DFT results

r2SCAN+rVV10 predicts that a single O adatom on Ag(110) has an adatom–Ag bond length (shortest) at the most stable site of 2.22 angstrom, a h_ad at the global-minimum site (zero at the clean surface's outermost atom) of 0.59 angstrom, a Bader charge at the most stable site of -1.01 e and an absolute value of the Hirshfeld-projected spin moment on the adatom, most stable site of 0.00 Bohr magnetons.